Simulation summary

Crystal	Symmetry	Functional	Result
A15 AuZr3(211) surface	-	r²SCAN	work function 3.6 eV
AlNSc2	C2/c	r²SCAN	ratio of the second-greatest to the greatest of the three principal plasma energies 0.98; share of sunlight that a flat surface absorbs 49 %; transmittance of daylight through a film 10 nm thick 33 %; plasmonic quality −ε1/ε2 at 633 nm 0.00; reflectance at 633 nm 47 %; contrast of the reflectance between polarisations at 633 nm 8 points